{"formula": "fluorinated (001)-oriented m-HfO2 slab with 7.6 bridge-bonded F atoms per nm²", "case": "F atom (bonded to Hf of the surface) of reacted hexafluorobutadiene (split into C4F5 (on Hf and O) and F (on Hf)), coverage 0.95 per nm²", "xc": "r2SCAN ΔSCF on r2SCAN+rVV10 geometries", "remark": "not checked against measurements; one of several forms of this termination; the surface is metastable, as it has a lower form; other products may be lower", "ΔE_B(F 1s) relative to gas-phase C4F6, F bonded to C at 1.35 Å [eV]": -3.94, "initial-state part of the F 1s shift (relative to F bonded to C in gaseous C4F6, F-C 1.35 Å) [eV]": -2.18, "final-state (screening) part of the F 1s shift (relative to F bonded to C in gaseous C4F6, F-C 1.35 Å) [eV]": -1.76}